compound & space group & system & theory & result \\
\hline
Sc2InO & R-3m & at 1.5 GPa & DFT (PBEsol) & density of states within about 0.2 eV of the Fermi level 0.292 states/eV per atom; mean Fermi velocity 5.058 10⁵ m/s \\
intermetallic MnCo & Pm-3m, #221 & +4.5% [001] uniaxial strain & DFT (PBEsol) & density of states within about 0.2 eV of the Fermi level 0.945 states/eV per atom; mean Fermi velocity 3.036 10⁵ m/s; spin polarisation near the Fermi level 81.28 %; largest spin moment on one atom 2.761 μB; magnetocrystalline anisotropy (positive for an easy axis) 0.029 meV/atom; magnetocrystalline anisotropy per volume (positive for an easy axis) 0.408 MJ/m³ \\